{"formula": "hydroxylated h-La2O3(0001) with 10.0 OH nm⁻²", "case": "surface O atom (bonded to H and 2 La, and to Ti of the adsorbate; 0.1 Å above the adsorbate-free surface's top heavy atom) beside the adsorbed product of the step O-Ti(NMe2)3* + H2O → O-Ti(NMe2)2(OH)* + HNMe2 (earlier: Ti(NMe2)4 binds at O-H and loses NMe2 as HNMe2), coverage 0.83 per nm²", "xc": "r2SCAN ΔSCF on r2SCAN+rVV10 geometries", "remark": "its lab check passed, but had no case like this; one of several forms of this termination; the surface is metastable, as it has a lower form; the substrate's O line converged slowly; the product may have lower forms", "initial-state term of ΔEB(O 1s) relative to the substrate line [eV]": 1.37}